Calculated properties

* Sc2Ga3N5 (Imm2), in the Sc2Al3N5 lattice: DD-r2SCANH computed smallest valence-to-conduction band gap at the same k-point 4.145 eV